[HF···SiH(NH2)3]‡ transition state on the gas-phase pathway to H2 + SiF(NH2)3, singlet path; second reactant: a molecular model of a hydride on nitride; surface modeled: silicon nitride / ωB97X-D3(BJ) / magnitude of the imaginary frequency 880 cm-1 / H-Si distance (additional bond between the two reactants) 1.81 Å / H-Si Mayer bond order (additional bond between the two reactants) 0.17 / total Hirshfeld charge on the first reactant's atoms -0.12 e
[Si(CH3)3(OCH3)···Si(O)(OSiH3)3]‡ transition state on the gas-phase pathway to Si(CH2)(CH3)2(OCH3) + Si(OH)(OSiH3)3, doublet path; second reactant: a molecular model of a non-bridging oxygen, which is an Si-O radical; surface modeled: silica / ωB97X-D3(BJ) / magnitude of the imaginary frequency 428 cm-1 / total Hirshfeld charge on the first reactant's atoms 0.17 e / net spin population on the first reactant's atoms 0.28
transition state of the gas-phase reaction RuCp2 + SiH(NH2)3 → RuHCp + Si(NH2)3(cyclo[CHCHCHCHCH]), singlet path; second reactant: a molecular model of a hydride on nitride; surface modeled: silicon nitride / ωB97X-D3(BJ) (remark: another of the model's groups binds in the highest saddle, which may lie too low) / magnitude of the imaginary frequency 150 cm-1 / Ru-Si distance (additional bond between the two reactants) 2.40 Å / Ru-Si Mayer bond order (additional bond between the two reactants) 0.45 / Ru-N distance (additional bond between the two reactants) 2.17 Å / Ru-N Mayer bond order (additional bond between the two reactants) 0.42 / total Hirshfeld charge on the first reactant's atoms -0.06 e
the transition state of the gas-phase silylation Ru(EtCp)(dmpd) + SiH4 → Ru(EtCp)(SiH3) + Hdmpd, singlet path; Hdmpd: 2,4-dimethyl-1,3-pentadiene, dmpd: 2,4-dimethylpentadienyl / ωB97X-D3(BJ) / magnitude of the imaginary frequency 702 cm-1 / Ru-H distance (additional bond between the two reactants) 1.61 Å / Ru-H Mayer bond order (additional bond between the two reactants) 0.53 / C-Si distance (additional bond between the two reactants) 3.02 Å / C-Si Mayer bond order (additional bond between the two reactants) 0.14 / total Hirshfeld charge on the first reactant's atoms 0.20 e
transition state of the gas-phase oxidative addition Ru(dmbd)(CO)2 + CH4 → RuH(dmbd)(CH3)(CO)2, singlet path, step 2 of 2; dmbd: 2,3-dimethylbutadiene / ωB97X-D3(BJ) / magnitude of the imaginary frequency 746 cm-1 / total Hirshfeld charge on the first reactant's atoms 0.11 e
transition state of the gas-phase ligand exchange Ni(CH2CHCH2)Cp + SiH3N(CH3)2 → Ni(N(CH3)2)Cp + SiH3CH2CHCH2, triplet channel / ωB97X-D3(BJ) / magnitude of the imaginary frequency 230 cm-1 / total Hirshfeld charge on the first reactant's atoms 0.18 e / net spin population on the first reactant's atoms 1.90
transition state for the gas-phase reaction of SiCl(CH3)3 with Si(NH2)4 to give Si(CH3)3(NHSi(NH2)3) and HCl, singlet path, step 1 of 2; second reactant: a molecular model of an amino group; surface modeled: silicon nitride / ωB97X-D3(BJ) / magnitude of the imaginary frequency 85 cm-1 / total Hirshfeld charge on the first reactant's atoms -0.24 e
transition structure for gas-phase silyl-group transfer between MoOCl4 and Si2Cl6 to form MoO(SiCl3)Cl3 and SiCl4, singlet reaction channel / ωB97X-D3(BJ) / magnitude of the imaginary frequency 179 cm-1 / Mo-Cl distance (additional bond between the two reactants) 2.76 Å / Mo-Cl Mayer bond order (additional bond between the two reactants) 0.43 / total Hirshfeld charge on the first reactant's atoms 0.28 e
transition state of the gas-phase ligand exchange MoH2Cp2 + BCl3 → MoHCp2Cl + BHCl2, singlet reaction channel / ωB97X-D3(BJ) / magnitude of the imaginary frequency 278 cm-1 / total Hirshfeld charge on the first reactant's atoms 0.54 e
[C6H5NH2···SiCl(OSiH3)3]‡ transition state on the gas-phase pathway to HCl + Si(OSiH3)3(NHC6H5), singlet path, step 2 of 2; second reactant: a molecular model of a chloride; surface modeled: silica / ωB97X-D3(BJ) / magnitude of the imaginary frequency 503 cm-1 / total Hirshfeld charge on the first reactant's atoms 0.23 e
transition state for gas-phase oxidative addition of SiH2Cl2 to IrCl(CO)2 to give Ir(SiH2Cl)Cl2(CO)2, singlet reaction channel / ωB97X-D3(BJ) / magnitude of the imaginary frequency 84 cm-1 / total Hirshfeld charge on the first reactant's atoms 0.00 e
transition state for gas-phase oxidative addition of SiH4 to Mo(CO)5 to give MoH(SiH3)(CO)5, singlet PES, step 2/2 / ωB97X-D3(BJ) / magnitude of the imaginary frequency 88 cm-1 / C-Si distance (additional bond between the two reactants) 2.65 Å / C-Si Mayer bond order (additional bond between the two reactants) 0.17 / C-H distance (additional bond between the two reactants) 1.99 Å / C-H Mayer bond order (additional bond between the two reactants) 0.14 / total Hirshfeld charge on the first reactant's atoms 0.18 e